First-principles data

With optB88-vdW//rev-vdW-DF2, we obtain for the reaction RuCp2* → Ru(cyclo[CCHCHCHCH])(Cp)* + H* on Ru(10-15) precovered with 1.8 (Cp) per nm² (1.69 nm² cell) (remark: the same calculation in rev-vdW-DF2 missed its lab check on clean surfaces' barriers; it binds differently on the clean surface) an energy of the transition state less that on the clean surface, both relative to the gas of 1.09 eV.
With optB88-vdW//rev-vdW-DF2, we obtain for the reaction HCHO* → HCO* + H* on Rh(111) precovered with 2.5 Me-amd per nm² (1.57 nm² cell, Me-amd: N,N'-dimethylacetamidinate) (remark: the same calculation in rev-vdW-DF2 missed its lab check on clean surfaces' barriers; the clean surface's cell may differ in width) an energy of the transition state less that on the clean surface, both relative to the gas of -0.14 eV.